Computed values

the reaction RuCl2(CO)3* → RuCl(CO)3* + Cl* on Ru(0001) precovered with 13.8 Al per nm², 1.02 nm² cell
functional: r²SCAN+rVV10//rev-vdW-DF2
remark: the same calculation in rev-vdW-DF2 missed its lab check on clean surfaces' barriers
E_TS relative to the gas-phase reactant: -3.78 eV
E_TS(covered) − E_TS(clean), both relative to the gas phase: 1.57 eV

*HCOOH → *HCOO + *H on PF3*-precovered Ir(111), 2.9 PF3* nm⁻², 1.03 nm² cell
functional: rev-vdW-DF2
remark: this method missed its lab check on clean surfaces' barriers; any barrier to entering the layer is left out
E_TS relative to the gas-phase reactant: -0.36 eV

RhCl(PF3)2* → Rh(PF3)2* + Cl* on Rh(111) already carrying 11.4 × 10¹⁴ Al adatoms/cm², 1.57 nm² cell
functional: RPBE//rev-vdW-DF2
remark: the surface itself rearranges; counts from the reactant's rearranged layer; the top may be too high, as its layer is in a higher form than the reactant's; the search may have missed a lower arrangement of the layer; the top lies below the separated reactants or products
E_TS relative to the gas-phase reactant: -3.28 eV

MoOF4* → MoOF3* + F* on Mo(110) already carrying 14.3 × 10¹⁴ Al adatoms/cm², 1.12 nm² cell
functional: r²SCAN+rVV10//rev-vdW-DF2
remark: the same calculation in rev-vdW-DF2 missed its lab check on clean surfaces' barriers
E_TS relative to the gas-phase reactant: -3.75 eV
E_TS(covered) − E_TS(clean), both relative to the gas phase: 0.35 eV